Calculated properties

G0W0@ωB97X-D3(BJ)//ωB97X-D3(BJ) gives gaseous La(SMe)3 (name: tris(methanethiolato)lanthanum) (remark: not checked against measurements) a BE of occupied level 1 (levels counted from the highest, degeneracies grouped) of 8.6 eV, a BE of occupied level 2 (levels counted from the highest, degeneracies grouped) of 9.0 eV, a BE of occupied level 3 (levels counted from the highest, degeneracies grouped) of 9.2 eV, a BE of occupied level 4 (levels counted from the highest, degeneracies grouped) of 12.3 eV, a BE of occupied level 5 (levels counted from the highest, degeneracies grouped) of 14.9 eV and a BE of occupied level 6 (levels counted from the highest, degeneracies grouped) of 19.4 eV.

G0W0@ωB97X-D3(BJ)//ωB97X-D3(BJ) gives gaseous ZrOCl2 (name: dichlorooxozirconium) (remark: not checked against measurements) a BE of occupied level 1 (levels counted from the highest, degeneracies grouped) of 11.6 eV, a BE of occupied level 2 (levels counted from the highest, degeneracies grouped) of 12.1 eV, a BE of occupied level 3 (levels counted from the highest, degeneracies grouped) of 12.5 eV, a BE of occupied level 4 (levels counted from the highest, degeneracies grouped) of 12.7 eV, a BE of occupied level 5 (levels counted from the highest, degeneracies grouped) of 13.4 eV and a BE of occupied level 6 (levels counted from the highest, degeneracies grouped) of 13.4 eV.

G0W0@ωB97X-D3(BJ)//ωB97X-D3(BJ) gives gaseous GeF(dmamp) (name: (1-dimethylamino-2-methyl-2-propoxo)fluorogermanium) a BE of occupied level 1 (levels counted from the highest, degeneracies grouped) of 8.9 eV, a BE of occupied level 2 (levels counted from the highest, degeneracies grouped) of 9.7 eV, a BE of occupied level 3 (levels counted from the highest, degeneracies grouped) of 10.5 eV, a BE of occupied level 4 (levels counted from the highest, degeneracies grouped) of 11.4 eV, a BE of occupied level 5 (levels counted from the highest, degeneracies grouped) of 12.4 eV and a BE of occupied level 6 (levels counted from the highest, degeneracies grouped) of 12.6 eV.

G0W0@ωB97X-D3(BJ)//ωB97X-D3(BJ) predicts that gaseous GeHF (name: fluorogermylene) has a BE of occupied level 1 (levels counted from the highest, degeneracies grouped) of 10.0 eV, a BE of occupied level 2 (levels counted from the highest, degeneracies grouped) of 14.1 eV, a BE of occupied level 3 (levels counted from the highest, degeneracies grouped) of 14.6 eV, a BE of occupied level 4 (levels counted from the highest, degeneracies grouped) of 14.9 eV and a BE of occupied level 5 (levels counted from the highest, degeneracies grouped) of 18.2 eV.

G0W0@ωB97X-D3(BJ)//ωB97X-D3(BJ) gives gaseous ReO2 (name: rhenium dioxide) (remark: not checked against measurements) a BE of occupied level 1 (levels counted from the highest, degeneracies grouped) of 9.8 eV, a BE of occupied level 2 (levels counted from the highest, degeneracies grouped) of 10.4 eV, a BE of occupied level 3 (levels counted from the highest, degeneracies grouped) of 11.2 eV, a BE of occupied level 4 (levels counted from the highest, degeneracies grouped) of 11.9 eV, a BE of occupied level 5 (levels counted from the highest, degeneracies grouped) of 12.6 eV and a BE of occupied level 6 (levels counted from the highest, degeneracies grouped) of 13.4 eV.

G0W0@ωB97X-D3(BJ)//ωB97X-D3(BJ) gives gaseous MoCl5(OH) (name: pentachloro(hydroxo)molybdenum) (remark: not checked against measurements) a BE of occupied level 1 (levels counted from the highest, degeneracies grouped) of 11.0 eV, a BE of occupied level 2 (levels counted from the highest, degeneracies grouped) of 11.5 eV, a BE of occupied level 3 (levels counted from the highest, degeneracies grouped) of 11.7 eV, a BE of occupied level 4 (levels counted from the highest, degeneracies grouped) of 12.0 eV, a BE of occupied level 5 (levels counted from the highest, degeneracies grouped) of 12.1 eV and a BE of occupied level 6 (levels counted from the highest, degeneracies grouped) of 12.5 eV.

G0W0@ωB97X-D3(BJ)//ωB97X-D3(BJ) gives gaseous Pt(MeCp) (name: (methylcyclopentadienyl)platinum) (remark: not checked against measurements) a BE of occupied level 1 (levels counted from the highest, degeneracies grouped) of 7.0 eV, a BE of occupied level 2 (levels counted from the highest, degeneracies grouped) of 7.4 eV, a BE of occupied level 3 (levels counted from the highest, degeneracies grouped) of 7.8 eV, a BE of occupied level 4 (levels counted from the highest, degeneracies grouped) of 8.1 eV, a BE of occupied level 5 (levels counted from the highest, degeneracies grouped) of 8.2 eV and a BE of occupied level 6 (levels counted from the highest, degeneracies grouped) of 8.4 eV.

G0W0@ωB97X-D3(BJ)//ωB97X-D3(BJ) predicts that gaseous BS (name: boron monosulfide) (remark: not checked against measurements) has a BE of occupied level 1 (levels counted from the highest, degeneracies grouped) of 11.4 eV, a BE of occupied level 2 (levels counted from the highest, degeneracies grouped) of 11.6 eV, a BE of occupied level 3 (levels counted from the highest, degeneracies grouped) of 14.3 eV, a BE of occupied level 4 (levels counted from the highest, degeneracies grouped) of 15.1 eV and a BE of occupied level 5 (levels counted from the highest, degeneracies grouped) of 22.9 eV.

G0W0@ωB97X-D3(BJ)//ωB97X-D3(BJ) gives gaseous Ta(NH2)5 (name: pentaamidotantalum) (remark: not checked against measurements) a BE of occupied level 1 (levels counted from the highest, degeneracies grouped) of 8.5 eV, a BE of occupied level 2 (levels counted from the highest, degeneracies grouped) of 9.3 eV, a BE of occupied level 3 (levels counted from the highest, degeneracies grouped) of 9.5 eV, a BE of occupied level 4 (levels counted from the highest, degeneracies grouped) of 9.8 eV, a BE of occupied level 5 (levels counted from the highest, degeneracies grouped) of 11.5 eV and a BE of occupied level 6 (levels counted from the highest, degeneracies grouped) of 12.6 eV.

G0W0@ωB97X-D3(BJ)//ωB97X-D3(BJ) gives gaseous Sc(OH)3 (name: trihydroxoscandium) (remark: not checked against measurements) a BE of occupied level 1 (levels counted from the highest, degeneracies grouped) of 10.9 eV, a BE of occupied level 2 (levels counted from the highest, degeneracies grouped) of 11.3 eV, a BE of occupied level 3 (levels counted from the highest, degeneracies grouped) of 11.5 eV, a BE of occupied level 4 (levels counted from the highest, degeneracies grouped) of 15.9 eV, a BE of occupied level 5 (levels counted from the highest, degeneracies grouped) of 16.4 eV and a BE of occupied level 6 (levels counted from the highest, degeneracies grouped) of 29.5 eV.

G0W0@ωB97X-D3(BJ)//ωB97X-D3(BJ) predicts that gaseous SnH2Cl2 (name: dichlorodihydridotin) has a BE of occupied level 1 (levels counted from the highest, degeneracies grouped) of 11.6 eV.

G0W0@ωB97X-D3(BJ)//ωB97X-D3(BJ) gives gaseous [AlMe2(OiPr)]2 (name: isopropoxodimethylaluminium dimer) a BE of occupied level 1 (levels counted from the highest, degeneracies grouped) of 9.3 eV.

G0W0@ωB97X-D3(BJ)//ωB97X-D3(BJ) predicts that gaseous InH2(AsH3) (name: (arsine)dihydridoindium) (remark: not checked against measurements) has a BE of occupied level 1 (levels counted from the highest, degeneracies grouped) of 6.8 eV, a BE of occupied level 2 (levels counted from the highest, degeneracies grouped) of 9.8 eV, a BE of occupied level 3 (levels counted from the highest, degeneracies grouped) of 10.2 eV, a BE of occupied level 4 (levels counted from the highest, degeneracies grouped) of 10.6 eV, a BE of occupied level 5 (levels counted from the highest, degeneracies grouped) of 10.8 eV and a BE of occupied level 6 (levels counted from the highest, degeneracies grouped) of 13.8 eV.

G0W0@ωB97X-D3(BJ)//ωB97X-D3(BJ) predicts that gaseous ZrCl3(SMe) (name: trichloro(methanethiolato)zirconium) (remark: not checked against measurements) has a BE of occupied level 1 (levels counted from the highest, degeneracies grouped) of 10.0 eV, a BE of occupied level 2 (levels counted from the highest, degeneracies grouped) of 10.9 eV, a BE of occupied level 3 (levels counted from the highest, degeneracies grouped) of 11.8 eV, a BE of occupied level 4 (levels counted from the highest, degeneracies grouped) of 12.1 eV, a BE of occupied level 5 (levels counted from the highest, degeneracies grouped) of 12.6 eV and a BE of occupied level 6 (levels counted from the highest, degeneracies grouped) of 13.2 eV.

G0W0@ωB97X-D3(BJ)//ωB97X-D3(BJ) predicts that gaseous InHMe (name: hydrido(methyl)indium) (remark: not checked against measurements) has a BE of occupied level 1 (levels counted from the highest, degeneracies grouped) of 7.3 eV, a BE of occupied level 2 (levels counted from the highest, degeneracies grouped) of 9.5 eV, a BE of occupied level 3 (levels counted from the highest, degeneracies grouped) of 10.2 eV, a BE of occupied level 4 (levels counted from the highest, degeneracies grouped) of 12.8 eV, a BE of occupied level 5 (levels counted from the highest, degeneracies grouped) of 13.6 eV and a BE of occupied level 6 (levels counted from the highest, degeneracies grouped) of 13.9 eV.

G0W0@ωB97X-D3(BJ)//ωB97X-D3(BJ) gives gaseous AsH(NEt2)2 (name: bis(diethylamino)arsine) a BE of occupied level 1 (levels counted from the highest, degeneracies grouped) of 7.8 eV, a BE of occupied level 2 (levels counted from the highest, degeneracies grouped) of 8.6 eV, a BE of occupied level 3 (levels counted from the highest, degeneracies grouped) of 9.4 eV, a BE of occupied level 4 (levels counted from the highest, degeneracies grouped) of 11.5 eV, a BE of occupied level 5 (levels counted from the highest, degeneracies grouped) of 11.7 eV and a BE of occupied level 6 (levels counted from the highest, degeneracies grouped) of 12.2 eV.

G0W0@ωB97X-D3(BJ)//ωB97X-D3(BJ) predicts that gaseous BMe2(tBu) (name: (tert-butyl)dimethylborane) has a BE of occupied level 1 (levels counted from the highest, degeneracies grouped) of 10.1 eV, a BE of occupied level 2 (levels counted from the highest, degeneracies grouped) of 10.8 eV, a BE of occupied level 3 (levels counted from the highest, degeneracies grouped) of 11.7 eV, a BE of occupied level 4 (levels counted from the highest, degeneracies grouped) of 12.0 eV, a BE of occupied level 5 (levels counted from the highest, degeneracies grouped) of 13.1 eV and a BE of occupied level 6 (levels counted from the highest, degeneracies grouped) of 13.5 eV.

G0W0@ωB97X-D3(BJ)//ωB97X-D3(BJ) predicts that gaseous WO2F (name: fluorodioxotungsten) (remark: not checked against measurements) has a BE of occupied level 1 (levels counted from the highest, degeneracies grouped) of 10.3 eV, a BE of occupied level 2 (levels counted from the highest, degeneracies grouped) of 12.0 eV, a BE of occupied level 3 (levels counted from the highest, degeneracies grouped) of 13.0 eV, a BE of occupied level 4 (levels counted from the highest, degeneracies grouped) of 13.3 eV, a BE of occupied level 5 (levels counted from the highest, degeneracies grouped) of 13.9 eV and a BE of occupied level 6 (levels counted from the highest, degeneracies grouped) of 14.3 eV.

G0W0@ωB97X-D3(BJ)//ωB97X-D3(BJ) gives gaseous Pd(OAc) (name: (acetato)palladium) (remark: not checked against measurements) a BE of occupied level 1 (levels counted from the highest, degeneracies grouped) of 9.2 eV, a BE of occupied level 2 (levels counted from the highest, degeneracies grouped) of 9.2 eV, a BE of occupied level 3 (levels counted from the highest, degeneracies grouped) of 9.6 eV, a BE of occupied level 4 (levels counted from the highest, degeneracies grouped) of 9.8 eV, a BE of occupied level 5 (levels counted from the highest, degeneracies grouped) of 10.0 eV and a BE of occupied level 6 (levels counted from the highest, degeneracies grouped) of 10.2 eV.

G0W0@ωB97X-D3(BJ)//ωB97X-D3(BJ) gives gaseous CF2CFCF2 (name: pentafluoroallyl radical) (remark: not checked against measurements) a BE of occupied level 1 (levels counted from the highest, degeneracies grouped) of 8.2 eV, a BE of occupied level 2 (levels counted from the highest, degeneracies grouped) of 11.0 eV, a BE of occupied level 3 (levels counted from the highest, degeneracies grouped) of 11.7 eV, a BE of occupied level 4 (levels counted from the highest, degeneracies grouped) of 15.4 eV, a BE of occupied level 5 (levels counted from the highest, degeneracies grouped) of 16.2 eV and a BE of occupied level 6 (levels counted from the highest, degeneracies grouped) of 16.5 eV.

G0W0@ωB97X-D3(BJ)//ωB97X-D3(BJ) predicts that gaseous InCl(AsH3) (name: (arsine)chloroindium) has a BE of occupied level 1 (levels counted from the highest, degeneracies grouped) of 9.0 eV.

G0W0@ωB97X-D3(BJ)//ωB97X-D3(BJ) predicts that gaseous IrCp(CO)(NH3) (name: ammine(carbonyl)(cyclopentadienyl)iridium) (remark: not checked against measurements) has a BE of occupied level 1 (levels counted from the highest, degeneracies grouped) of 6.1 eV, a BE of occupied level 2 (levels counted from the highest, degeneracies grouped) of 7.1 eV, a BE of occupied level 3 (levels counted from the highest, degeneracies grouped) of 8.0 eV, a BE of occupied level 4 (levels counted from the highest, degeneracies grouped) of 8.6 eV, a BE of occupied level 5 (levels counted from the highest, degeneracies grouped) of 9.4 eV and a BE of occupied level 6 (levels counted from the highest, degeneracies grouped) of 9.8 eV.

G0W0@ωB97X-D3(BJ)//ωB97X-D3(BJ) predicts that gaseous RuMeF2 (name: difluoro(methyl)ruthenium) (remark: not checked against measurements) has a BE of occupied level 1 (levels counted from the highest, degeneracies grouped) of 9.8 eV, a BE of occupied level 2 (levels counted from the highest, degeneracies grouped) of 10.5 eV, a BE of occupied level 3 (levels counted from the highest, degeneracies grouped) of 10.8 eV, a BE of occupied level 4 (levels counted from the highest, degeneracies grouped) of 11.2 eV, a BE of occupied level 5 (levels counted from the highest, degeneracies grouped) of 11.7 eV and a BE of occupied level 6 (levels counted from the highest, degeneracies grouped) of 12.8 eV.

G0W0@ωB97X-D3(BJ)//ωB97X-D3(BJ) predicts that gaseous CrI (name: chromium monoiodide) (remark: not checked against measurements) has a BE of occupied level 1 (levels counted from the highest, degeneracies grouped) of 8.2 eV, a BE of occupied level 2 (levels counted from the highest, degeneracies grouped) of 8.2 eV, a BE of occupied level 3 (levels counted from the highest, degeneracies grouped) of 8.9 eV, a BE of occupied level 4 (levels counted from the highest, degeneracies grouped) of 9.0 eV, a BE of occupied level 5 (levels counted from the highest, degeneracies grouped) of 9.7 eV and a BE of occupied level 6 (levels counted from the highest, degeneracies grouped) of 9.7 eV.